Within r2SCAN + SOC, conduction electrons in AuRhS$_{2}$ (#166) (remark: The undoped crystal's own electrons and holes change the coefficient by 10 μV/K or more up to 10¹⁹ per cm³ at 900 K, and the second set's often at heavier doping and lower temperature too. Those values hang on the gap, and on giving electrons and holes the same relaxation time. r2SCAN usually makes a gap too narrow. HSE06 gives these bands a gap of 1.53 eV) is found to have a maximum power factor divided by relaxation time at 300 K of 17 ×10¹⁰ W/(m K² s), a maximum power factor divided by relaxation time at 600 K of 47 ×10¹⁰ W/(m K² s) and a maximum power factor divided by relaxation time at 900 K of 91 ×10¹⁰ W/(m K² s).
Conduction electrons in Ba$_{2}$BiSbS$_{5}$ (#36) was studied in r2SCAN + SOC (remark: The undoped crystal's own electrons and holes change the coefficient by 10 μV/K or more up to 10¹⁹ per cm³ at 300 K, up to 10²⁰ at 600 K and up to 10²⁰ at 900 K, and the second set's often at heavier doping and lower temperature too. Those values, of which some even have their sign reversed, hang on the gap, and on giving electrons and holes the same relaxation time. r2SCAN can close a real gap. HSE06 gives these bands a gap of 0.22 eV), where its maximum power factor divided by relaxation time at 300 K equals 2.8 ×10¹⁰ W/(m K² s), its maximum power factor divided by relaxation time at 600 K equals 8.2 ×10¹⁰ W/(m K² s) and its maximum power factor divided by relaxation time at 900 K equals 12 ×10¹⁰ W/(m K² s).
Electrons in Rb2KYF6 (P21/c) was studied in HSE06 + SOC, where its maximum power factor divided by relaxation time at 300 K equals 3.1 ×10¹⁰ W/(m K² s), its maximum power factor divided by relaxation time at 600 K equals 8.6 ×10¹⁰ W/(m K² s) and its maximum power factor divided by relaxation time at 900 K equals 16 ×10¹⁰ W/(m K² s).
Within HSE06 + SOC, conduction electrons in YBi(PO$_{4}$)$_{2}$ (#119) is found to have a highest power factor normalised by the relaxation time at 300 K with a Seebeck coefficient of magnitude no less than 100 microvolts per K of 11 ×10¹⁰ W/(m K² s).
Hole carriers in MgCd$_{4}$Se$_{5}$ (#160) was studied in r2SCAN + SOC, where its maximum power factor divided by relaxation time at 300 K equals 4.1 ×10¹⁰ W/(m K² s), its maximum power factor divided by relaxation time at 600 K equals 14 ×10¹⁰ W/(m K² s) and its maximum power factor divided by relaxation time at 900 K equals 29 ×10¹⁰ W/(m K² s).
Within r2SCAN + SOC, hole carriers in magnesium silver antimonide (#216) (remark: The undoped crystal's own electrons and holes change the coefficient by 10 μV/K or more up to 10²¹ per cm³ at 300 K, up to 10²¹ at 600 K and up to 10²¹ at 900 K, and the second set's often at heavier doping and lower temperature too. Those values hang on the overlap, and on giving electrons and holes the same relaxation time. r2SCAN can close a real gap. HSE06 gives these bands no gap) is found to have a maximum power factor divided by relaxation time at 300 K of 0.70 ×10¹⁰ W/(m K² s), a maximum power factor divided by relaxation time at 600 K of 3.0 ×10¹⁰ W/(m K² s) and a maximum power factor divided by relaxation time at 900 K of 6.9 ×10¹⁰ W/(m K² s).
Within r2SCAN + SOC, hole carriers in ErBi$_{2}$O$_{4}$Br (#123) is found to have a maximum power factor divided by relaxation time at 300 K of 14 ×10¹⁰ W/(m K² s), a maximum power factor divided by relaxation time at 600 K of 39 ×10¹⁰ W/(m K² s) and a maximum power factor divided by relaxation time at 900 K of 57 ×10¹⁰ W/(m K² s).
Within r2SCAN + SOC, conduction electrons in magnesium selenate (#63) is found to have a maximum power factor divided by relaxation time at 300 K of 3.0 ×10¹⁰ W/(m K² s), a maximum power factor divided by relaxation time at 600 K of 8.3 ×10¹⁰ W/(m K² s) and a maximum power factor divided by relaxation time at 900 K of 15 ×10¹⁰ W/(m K² s).
Conduction electrons in YAuPb (#216) was studied in HSE06 + SOC, where its highest power factor normalised by the relaxation time at 600 K with a Seebeck coefficient of magnitude no less than 100 microvolts per K equals 30 ×10¹⁰ W/(m K² s) and its highest power factor normalised by the relaxation time at 900 K with a Seebeck coefficient of magnitude no less than 100 microvolts per K equals 64 ×10¹⁰ W/(m K² s).
Within r2SCAN + SOC, hole carriers in AuGeP (#5) (remark: The undoped crystal's own electrons and holes change the coefficient by 10 μV/K or more up to 10¹⁸ per cm³ at 600 K and up to 10¹⁹ at 900 K, and the second set's often at heavier doping and lower temperature too. Those values hang on the gap, and on giving electrons and holes the same relaxation time. r2SCAN usually makes a gap too narrow. HSE06 gives these bands a gap of 0.57 eV) is found to have a maximum power factor divided by relaxation time at 300 K of 18 ×10¹⁰ W/(m K² s), a maximum power factor divided by relaxation time at 600 K of 55 ×10¹⁰ W/(m K² s) and a maximum power factor divided by relaxation time at 900 K of 97 ×10¹⁰ W/(m K² s).
Holes in Ba2YGaTe5 (Cmc21) was studied in HSE06 + SOC, where its maximum power factor divided by relaxation time at 300 K equals 4.3 ×10¹⁰ W/(m K² s), its maximum power factor divided by relaxation time at 600 K equals 11 ×10¹⁰ W/(m K² s) and its maximum power factor divided by relaxation time at 900 K equals 17 ×10¹⁰ W/(m K² s).
Hole carriers in stannite Cu$_{2}$CdGeTe$_{4}$ was studied in HSE06 + SOC, where its highest power factor normalised by the relaxation time at 600 K with a Seebeck coefficient of magnitude no less than 100 microvolts per K equals 14 ×10¹⁰ W/(m K² s) and its highest power factor normalised by the relaxation time at 900 K with a Seebeck coefficient of magnitude no less than 100 microvolts per K equals 30 ×10¹⁰ W/(m K² s).
Within HSE06 + SOC, conduction electrons in Al$_{11}$O$_{15}$N (#1) is found to have a maximum power factor divided by relaxation time at 300 K of 2.6 ×10¹⁰ W/(m K² s), a maximum power factor divided by relaxation time at 600 K of 7.2 ×10¹⁰ W/(m K² s) and a maximum power factor divided by relaxation time at 900 K of 13 ×10¹⁰ W/(m K² s).
Within r2SCAN + SOC, hole carriers in PrCoAl$_{4}$ (#51) (remark: The undoped crystal's own electrons and holes change the coefficient by 10 μV/K or more up to 10²¹ per cm³ at 300 K, up to 10²¹ at 600 K and up to 10²¹ at 900 K, and the second set's often at heavier doping and lower temperature too. Those values, of which some even have their sign reversed, hang on the overlap, and on giving electrons and holes the same relaxation time. In the DFT code and without spin-orbit coupling, HSE06 gives these bands no gap) is found to have a maximum power factor divided by relaxation time at 300 K of 0.43 ×10¹⁰ W/(m K² s), a maximum power factor divided by relaxation time at 600 K of 1.3 ×10¹⁰ W/(m K² s) and a maximum power factor divided by relaxation time at 900 K of 2.4 ×10¹⁰ W/(m K² s).
Within HSE, conduction electrons in strontium gallate (#14) is found to have a maximum power factor divided by relaxation time at 300 K of 2.5 ×10¹⁰ W/(m K² s), a maximum power factor divided by relaxation time at 600 K of 7.0 ×10¹⁰ W/(m K² s) and a maximum power factor divided by relaxation time at 900 K of 13 ×10¹⁰ W/(m K² s).
Within r2SCAN + SOC, hole carriers in copper diphosphide (#14) (remark: The undoped crystal's own electrons and holes change the coefficient by 10 μV/K or more up to 10¹⁸ per cm³ at 900 K, and the second set's often at heavier doping and lower temperature too. Those values hang on the gap, and on giving electrons and holes the same relaxation time. r2SCAN usually makes a gap too narrow. HSE06 gives these bands a gap of 1.52 eV) is found to have a maximum power factor divided by relaxation time at 300 K of 27 ×10¹⁰ W/(m K² s), a maximum power factor divided by relaxation time at 600 K of 64 ×10¹⁰ W/(m K² s) and a maximum power factor divided by relaxation time at 900 K of 88 ×10¹⁰ W/(m K² s).